- 2H-MoSe<sub>2</sub> (P63/mmc) substitutionally doped with silicon to 6.7×10²⁰ cm⁻³ (2.08% of the selenium sites), bulk layered crystal, periodic array of neutral dopants, at the undoped r2SCAN+rVV10 lattice, no spin-orbit coupling: r2SCAN on r2SCAN+rVV10 geometries (remark: not checked against measurements) E(lowest split CBM level, doped) − E<sub>CBM</sub>(undoped) -0.049 eV, spectral weight of the lowest sublevel of the split CBM 35 %, ΔE of the second-lowest split CBM level (doped minus undoped) 0.038 eV, spectral weight of the second-lowest sublevel of the split CBM 50 %
- AlAs (F-43m) with Te on 1.56% of the As sites (3.4×10²⁰ cm⁻³), periodic array of neutral dopants, at the undoped r2SCAN lattice, no spin-orbit coupling: TASK on r2SCAN geometries (remark: not checked against measurements) E(lowest split CBM level, doped) − E<sub>CBM</sub>(undoped) -0.130 eV, spectral weight of the lowest sublevel of the split CBM 33 %, ΔE of the second-lowest split CBM level (doped minus undoped) -0.016 eV, spectral weight of the second-lowest sublevel of the split CBM 67 %
- lead-doped P6₃mc ZnO with 1.39% substitution on the zinc sublattice (5.9×10²⁰ dopant atoms/cm³), periodic array of neutral dopants, at the undoped r2SCAN lattice, no spin-orbit coupling: LAK on r2SCAN geometries (remark: not checked against measurements; the conduction band edge is ill-defined) E(lowest split CBM level, doped) − E<sub>CBM</sub>(undoped) -1.042 eV, spectral weight of the lowest sublevel of the split CBM 25 %, ΔE of the second-lowest split CBM level (doped minus undoped) 0.268 eV, spectral weight of the second-lowest sublevel of the split CBM 74 %
- bismuth-doped P6₃mc ZnO with 1.39% substitution on the zinc sublattice (5.9×10²⁰ dopant atoms/cm³), periodic array of neutral dopants, at the undoped r2SCAN lattice, no spin-orbit coupling: LAK on r2SCAN geometries (remark: not checked against measurements) E(lowest split CBM level, doped) − E<sub>CBM</sub>(undoped) -1.678 eV, spectral weight of the lowest sublevel of the split CBM 11 %, ΔE of the second-lowest split CBM level (doped minus undoped) 0.175 eV, spectral weight of the second-lowest sublevel of the split CBM 86 %
- Zn<sub>2</sub>SnO<sub>4</sub> (P<sub>4122</sub>) with 12.5% W substitution for Zn (3.1×10²¹ cm⁻³), periodic array of neutral dopants, site beside 6 O, at the undoped r2SCAN lattice, site symmetry 2, no spin-orbit coupling: LAK on r2SCAN geometries (remark: not checked against measurements) change in energy on doping of the lowest component of the split majority-spin conduction band edge -0.284 eV, lowest majority-spin CBM sublevel spectral weight 32 %, doping-induced shift of the second-lowest sublevel of the split conduction band edge (majority spin) -0.069 eV, spectral weight of the second-lowest CBM-derived level (majority spin) 66 %
- AlP:Ge (F-43m, [Ge] = 1.5×10²¹ cm⁻³, 6.25% of the P sublattice), periodic array of neutral dopants, at the undoped r2SCAN lattice, no spin-orbit coupling: HSE06 on r2SCAN geometries (remark: not checked against measurements; its carriers are neither clearly free nor bound) E(lowest split CBM level, doped) − E<sub>CBM</sub>(undoped) 0.024 eV, spectral weight of the lowest sublevel of the split CBM 33 %, ΔE of the second-lowest split CBM level (doped minus undoped) 0.075 eV, spectral weight of the second-lowest sublevel of the split CBM 66 %